Calculated properties

Within mBEEF, Sr2Ag2In (C2/c) is found to have a DOS within ~0.2 eV of EF of 0.591 states/eV per atom.
MgLaPt4Al2 (R-3m) was studied in r²SCAN, where its DOS within ~0.2 eV of EF equals 0.355 states/eV per atom.
Within LDA, the (010) V3Cr surface (Immm) (8.3 Å thick layer) is found to have a DOS within ~0.2 eV of EF of 1.311 states/eV per atom.
The (0001) surface of MnCo3 (R-3m) (3.9 Å film) was studied in LDA, where its DOS within ~0.2 eV of EF equals 1.446 states/eV per atom, its DOS spin polarization near EF equals -25.48 % and its maximum site-projected spin moment equals 3.259 μB.
Within GGA-PBEsol, ZrTiC2 (R-3m) is found to have a DOS within ~0.2 eV of EF of 0.154 states/eV per atom and a mean magnitude of the group velocity on the Fermi surface of 5.495 10⁵ m/s.
Within HSE06, VMoC (P3m1) is found to have a DOS within ~0.2 eV of EF of 0.384 states/eV per atom and a mean magnitude of the group velocity on the Fermi surface of 5.933 10⁵ m/s.
the (100) BaAu2 surface (I4_1/amd) (8.9 Å thick layer) was studied in GGA-PBEsol, where its DOS within ~0.2 eV of EF equals 0.459 states/eV per atom.
The (001) surface of BaSr (I41/amd) (9.6 Å film) was studied in HSE06, where its DOS within ~0.2 eV of EF equals 1.087 states/eV per atom.
NbMo2Pt (Ama2) was studied in HSE06, where its DOS within ~0.2 eV of EF equals 0.749 states/eV per atom.
Within GGA-PBEsol, HfTa2Nb2 (R-3m) is found to have a DOS within ~0.2 eV of EF of 1.377 states/eV per atom, a polycrystalline shear modulus in the Voigt-Reuss-Hill approximation of 53.12 GPa, a polycrystalline Young's modulus (Hill) of 144.5 GPa, an elastic tensor component C11 of 245.3 GPa, an elastic tensor component C12 of 141.7 GPa and an elastic tensor component C13 of 128.5 GPa.
the (010) ZrNbSi surface (Pnma) (5.4 Å thick layer) was studied in r²SCAN, where its DOS within ~0.2 eV of EF equals 0.813 states/eV per atom.
Within HSE06, W6Ag (C2/m) is found to have a DOS within ~0.2 eV of EF of 0.377 states/eV per atom.
the (11-20) Hf3TiBi2P2 surface (P3m1) (7.5 Å thick layer) was studied in HSE06, where its DOS within ~0.2 eV of EF equals 0.474 states/eV per atom.
the (100) In4SbSe3 surface (I4/mmm) (5.9 Å thick layer) was studied in r²SCAN, where its DOS within ~0.2 eV of EF equals 0.256 states/eV per atom.
HfPt3Pd4 (Immm) was studied in LDA, where its DOS within ~0.2 eV of EF equals 0.884 states/eV per atom.
the (100) YPd3Au4 surface (Immm) (7.9 Å thick layer) was studied in GGA-PBEsol, where its DOS within ~0.2 eV of EF equals 0.375 states/eV per atom.